First-principles data

- Zr2O, (010) surface slab, around 8 angstroms thick, outermost zirconium swapped out for hafnium: r2SCAN N(E) within ~0.2 eV of EF 0.907 states/eV per atom
- tetragonal MoPt (P4/mmm, no. 123): r2SCAN N(E) within ~0.2 eV of EF 0.795 states/eV per atom, mean Fermi velocity ⟨vF⟩ 4.741 10⁵ m/s
- BaPd2P4 (I4/mmm), (100) surface, 10.2 Å film: r2SCAN+rVV10 N(E) within ~0.2 eV of EF 0.202 states/eV per atom
- tetragonal AgCu2Al2 (P4/mbm, no. 127): PBEsol N(E) within ~0.2 eV of EF 0.261 states/eV per atom
- tetragonal BaPtPdIn2 (P4/nmm, no. 129), (100) surface plane, d_slab = 7.1 Å: WC (remark: doubtful: the cells may differ in a second way, such as a distortion that only some of them made, so their differences needn't come from the stated change) N(E) within ~0.2 eV of EF 0.434 states/eV per atom
- TaPt2S2Se4 (Cm), sheet, 1 layer: rVV10 (remark: doubtful: the k-mesh, or the interpolation on it, may be too coarse) N(E) within ~0.2 eV of EF 0.632 states/eV per atom
- trigonal Pd3AgCu2 (P-3m1, no. 164), (10-10) surface plane, d_slab = 9.4 Å: HSE06 N(E) within ~0.2 eV of EF 0.329 states/eV per atom
- orthorhombic RuB (Immm, no. 71), (100) surface plane, d_slab = 5.8 Å: PBEsol N(E) within ~0.2 eV of EF 0.617 states/eV per atom